DFT results

Compound; Space group; Method; Main component Vzz of the EFG tensor at Fr [×10²¹ V/m²]; Fr quadrupolar asymmetry parameter ηQ; Main component Vzz of the EFG tensor at Li [×10²¹ V/m²]; Li quadrupolar asymmetry parameter ηQ; Unsigned quadrupole coupling constant (QCC) of Li [MHz]; Highest nuclear quadrupole resonance frequency of lithium [MHz]
FrLi2H3; Cmcm; DFT (r2SCAN); 1.49; 0.73; 0.21; 0.88; 0.203; 0.114